First-principles data

Crystal & Symmetry & Method & Remark & S-wave velocity of the polycrystalline material [km s⁻¹] & θ$_D$^el [K] \\
\hline
HgMgSe$_2$Te$_2$Zn$_2$ & P1, #1 & DFT-PBEsol & - & 1.796 & 198.5 \\
Co$_2$Fe$_6$Ni$_2$PdPt & Cm, #8 & PET-OMat-S (machine-learned potential) & - & 2.522 & 365.4 \\
Ag$_2$In$_2$SSe$_2$Te & C2, #5 & DFT-PBEsol & - & 1.604 & 178.1 \\
Ti5Co4Al & P4/mmm & DFT (r2SCAN) & doubtful: it relaxed to a cell whose proportions differ from the given one's by over 8% & 3.663 & 504.8 \\
SrAu2SiSe4 & I222 & DFT-PBEsol & - & 1.137 & 130.0 \\
Zr7TaCo2Ni2 & Cmm2 & EAM (force field) & - & 2.267 & 291.8 \\
Cs$_3$KNa$_4$Se$_2$Te$_2$ & I4mm, #107 & PET-OMat-S (machine-learned potential) & - & 1.507 & 149.9 \\
AsC$_4$Cd$_2$PTa$_8$ & Imm2, #44 & PET-MAD-S 1.6 (machine-learned potential) & - & 2.610 & 352.6 \\
CuK$_2$O$_2$ & I4/mmm, #139 & DFT-PBEsol & - & 2.255 & 279.7 \\
Ag$_3$Al$_2$CuGa$_2$Te$_8$ & C2, #5 & PET-OMAD-S (machine-learned potential) & - & 1.783 & 193.3 \\
CoNiPt$_2$Zr$_4$ & Pm, #6 & DFT (r2SCAN) & - & 2.039 & 262.3 \\
NbNi$_{12}$Ta$_3$ & Immm, #71 & MACE-MPA-0 (machine-learned potential) & - & 2.998 & 429.9 \\
Co$_2$Ni$_2$Pt & R$\bar{3}$m, #166 & DFT-PBEsol & - & 3.081 & 451.3 \\
HfNb3Ag4Ge8 & I4mm & PET-OMat-S (machine-learned potential) & - & 2.198 & 283.2 \\
Ni$_8$V & I4/mmm, #139 & DFT-PBEsol & - & 3.380 & 513.7 \\
Co$_4$IrNi$_3$ & P3m1, #156 & DFT (r2SCAN) & - & 3.100 & 458.6 \\